PET-OMAD-S (machine-learned potential) predicts that lanthanum palladium silicide (LaPd2Si2) in I4/mmm, no. 139 has an atomic volume of 18 A^3/atom.

vdW-DF-cx predicts that scandium niobium vanadium boride (ScNb2VB4) in P1, no. 1 (ordered P1 structure with 59% unlike-atom pairs) (remark: doubtful: it includes the strain energy of another functional's geometry) has a formation energy from the elements of -0.7 eV per atom.

SevenNet-l3i5+D3(BJ) (machine-learned potential) gives Cd3Mg4S4Se3 in R3m, no. 160 a Hill shear modulus of 14.01 GPa, an E_Hill of 38.63 GPa, a single-crystal elastic constant C11 of 76.90 GPa, a single-crystal elastic constant C12 of 44.50 GPa, a single-crystal elastic constant C13 of 38.08 GPa and a single-crystal elastic constant C33 of 82.61 GPa.

r2SCAN gives Ge3Si5C4 in Pm, no. 6 (ε_biax = +2.4% in the (100) plane) an atomic volume of 14 A^3/atom.

PBE0@PBE predicts that Ga3AlP4 in Amm2 has a calculated lowest direct bandgap of 3.048 eV.

PBE+D3 predicts that Ga8Te3Se3S2 in Pm, no. 6 (under +2.25% shear between [100] and [010]) has a CBM effective mass of 0.14 m₀.

rVV10 predicts that CdB2ZrO6 in R-3 has a CBM effective mass of 0.64 m₀.

rSCAN predicts that an ultrathin sheet of FeCoSeTe (remark: doubtful) has an electron work function of 4.0 eV.